lithium aluminum disulfide (I-42d) / r2SCAN / GH: 24.16 GPa / aggregate Young's modulus Y (VRH): 62.32 GPa / C11: 71.45 GPa / C12: 30.36 GPa / C13: 43.66 GPa / C33: 67.84 GPa
NiCoPdIrSi2 (Pmm2) / SevenNet-l3i5 (machine-learned potential) / GH: 59.07 GPa / aggregate Young's modulus Y (VRH): 163.9 GPa / energy relative to the composition-weighted average of IrPdNi2Si2 and IrPdCo2Si2 in their P4mm forms: -5.777 meV/atom / ν (Hill average): 0.388 / polycrystalline longitudinal elastic wave velocity vl: 5.575 km s⁻¹ / transverse sound velocity vt of the polycrystalline aggregate: 2.389 km s⁻¹
Ni2WSi3 (Pmc2_1) / PET-OMat-S (machine-learned potential) / GH: 90.94 GPa / aggregate Young's modulus Y (VRH): 233.8 GPa / highest zone-center phonon frequency of the computed cell: 438.5 cm-1 / ν (Hill average): 0.285 / polycrystalline longitudinal elastic wave velocity vl: 6.085 km s⁻¹ / transverse sound velocity vt of the polycrystalline aggregate: 3.335 km s⁻¹
diindium pentatelluride(I) / PET-OMat-S+D3(BJ) (machine-learned potential) / GH: 9.14 GPa / aggregate Young's modulus Y (VRH): 23.86 GPa / ν (Hill average): 0.305
In2AuPd (P4/mmm) / PET-OMAD-S (machine-learned potential) / GH: 10.18 GPa / aggregate Young's modulus Y (VRH): 29.59 GPa / C11: 114.7 GPa / C12: 100.8 GPa / C13: 103.7 GPa / C33: 111.4 GPa
BiIn2LiSe2 (I-4m2) / PBEsol / GH: 13.11 GPa / aggregate Young's modulus Y (VRH): 34.64 GPa / C11: 62.49 GPa / C12: 21.96 GPa / C13: 26.86 GPa / C33: 31.60 GPa
Y6NiGe2 (P-62m) / MACE-MPA-0 (machine-learned potential) / GH: 22.33 GPa / aggregate Young's modulus Y (VRH): 59.51 GPa / C11: 93.09 GPa / C12: 45.07 GPa / C13: 48.66 GPa / C33: 67.82 GPa
CaYAuSn (F-43m) / PET-MAD-S 1.6 (machine-learned potential) / GH: 31.29 GPa / aggregate Young's modulus Y (VRH): 80.12 GPa / C11: 110.3 GPa / C12: 36.09 GPa / C44: 27.92 GPa / ν (Hill average): 0.280
YLaGeSe (R3m) / PET-MAD-S 1.6 (machine-learned potential) / GH: 35.77 GPa / aggregate Young's modulus Y (VRH): 88.93 GPa / C11: 101.3 GPa / C12: 28.97 GPa / C13: 39.79 GPa / C33: 99.94 GPa
Cs3RbSr4Sb4 (I4mm) / PET-OMAD-S (machine-learned potential) / GH: 6.43 GPa / aggregate Young's modulus Y (VRH): 16.99 GPa / highest zone-center phonon frequency of the computed cell: 148.2 cm-1 / energy relative to the composition-weighted average of RbSrSb and CsSrSb in their P4/nmm forms: 0.546 meV/atom / ν (Hill average): 0.321 / polycrystalline longitudinal elastic wave velocity vl: 2.469 km s⁻¹
YInI6 (C2) / PET-OMAD-S+D3(BJ) (machine-learned potential) / GH: 9.77 GPa / aggregate Young's modulus Y (VRH): 24.64 GPa / ν (Hill average): 0.261
NiRhMo2 (I4/mmm) / MACE-MPA-0 (machine-learned potential) / GH: 107.8 GPa / aggregate Young's modulus Y (VRH): 283.0 GPa / C11: 336.7 GPa / C12: 236.7 GPa / C13: 177.6 GPa / C33: 411.5 GPa
Be4Cd2Se5S (P1) / PET-OMAD-S (machine-learned potential) / GH: 34.70 GPa / aggregate Young's modulus Y (VRH): 88.87 GPa / highest zone-center phonon frequency of the computed cell: 525.3 cm-1 / energy relative to the composition-weighted average of CdBe2S3 and CdBe2Se3 in their Cc forms: 3.595 meV/atom / ν (Hill average): 0.281 / polycrystalline longitudinal elastic wave velocity vl: 4.823 km s⁻¹
AlRh2Mg2 (P4/mbm) / SevenNet-l3i5 (machine-learned potential) / GH: 35.10 GPa / aggregate Young's modulus Y (VRH): 95.76 GPa / C11: 172.9 GPa / C12: 126.7 GPa / C13: 82.64 GPa / C33: 146.5 GPa
InZnPd2Pt4Mg8 (P2/m) / PET-MAD-S 1.6 (machine-learned potential) / GH: 27.50 GPa / aggregate Young's modulus Y (VRH): 74.98 GPa / highest zone-center phonon frequency of the computed cell: 313.7 cm-1 / energy relative to the composition-weighted average of Mg4Pt2PdIn and Mg4Pt2PdZn in their R-3m forms: 1.454 meV/atom / ν (Hill average): 0.363 / polycrystalline longitudinal elastic wave velocity vl: 3.834 km s⁻¹
IrCs4S2O2 (P-1) / r2SCAN / GH: 6.98 GPa / aggregate Young's modulus Y (VRH): 18.88 GPa / highest zone-center phonon frequency of the computed cell: 771.9 cm-1 / maximum local spin moment: 0.434 μB / ν (Hill average): 0.352 / polycrystalline longitudinal elastic wave velocity vl: 2.469 km s⁻¹